DFT results

- monoclinic Ga2O3, beryllium–silicon defect pair (BeGa–SiGa), charge +1, spin 1/2, on the Ga site with 4 O at a mean 1.84 Å and the Ga site with 4 O at a mean 1.84 Å, about Cs symmetry, nucleus: Ga with 6 O at 1.90 to 2.06 Å, 2.06 Å from the atom with the most spin, mean of 2 alike: HSE06 hybrid DFT (remark: the isotropic part lacks core polarization) smallest-magnitude principal value of the ⁶⁹Ga hyperfine tensor -55.8 MHz, gallium-69 hyperfine parameter along the principal axis of second-strongest coupling -55.8 MHz, principal value of A(⁶⁹Ga) with the greatest magnitude -58.5 MHz
- wurtzite GaN, boron–manganese defect pair (BGa–MnGa), charge +2, spin 1, about Cs symmetry, nucleus: Ga with 4 N at 1.92 to 2.00 Å, 3.16 Å from the atom with the most spin, mean of 2 alike: HSE06 hybrid DFT (remark: the isotropic part lacks core polarization) smallest-magnitude principal value of the ⁶⁹Ga hyperfine tensor 31.1 MHz, gallium-69 hyperfine parameter along the principal axis of second-strongest coupling 31.5 MHz, principal value of A(⁶⁹Ga) with the greatest magnitude 37.3 MHz